Formula, Space group, Case, Method, Remark, Result
4H-SiC, "P6_3mc, #186", "pair made of an interstitial oxygen atom and an interstitial fluorine atom, 4H polytype, charge -1, on the C site with 4 Si at 1.88 to 1.90 Å, atom: Si with 1 O at 1.63 Å, 1 F at 1.86 Å and 3 C at 1.89 to 1.91 Å, 1.6 Å from the defect", r²SCAN, -, Si Bader charge q (ground state) 2.88 e; Δq_Bader(Si) relative to the pristine bulk 0.15 e
amorphous SiO2 with 4.1 F atoms/nm², -, surface Si atom (bonded to 4 O; 2.1 Å below the surface's top heavy atom; one of 2 alike), r²SCAN on r²SCAN+rVV10 geometries, "one small patch, and a learned potential made the glass; the surface is metastable, as it has a lower form", "ground-state q_Bader(Si) 3.23 e; Bader charge on core-ionised Si, counting the hole's positive charge 3.51 e"
beta-Si3N4, -, "pair made of a vacancy on the silicon sublattice and a phosphorus dopant on a silicon site, charge -3", r²SCAN, -, "Si Bader charge (mean of 2 atoms, 3.1 Å from defect centre) 3.08 e; N Bader charge (mean of 2 atoms, 3.1 Å from defect centre) -2.22 e; Si Bader charge (mean of 3 atoms, 3.4 Å from defect centre) 3.08 e; Si Bader charge (mean of 2 atoms, 4.5 Å from defect centre) 3.07 e"
clean NiSi(010) surface (indexed in Pnma with b as the shortest axis), -, "surface Si atom (bonded to 4 Ni and Si, and to F of the adsorbate; level with the adsorbate-free surface's top heavy atom) beside intact adsorbed WF6, coverage 0.89 per nm²", r²SCAN on r²SCAN+rVV10 geometries, "the thin slab distorts; the surface is metastable, as it has a lower form; partly dissociated, with a bond stretched by over 18%; at best metastable, as a reacted form is lower", "ground-state q_Bader(Si) 0.91 e; Bader charge on core-ionised Si, counting the hole's positive charge 0.25 e"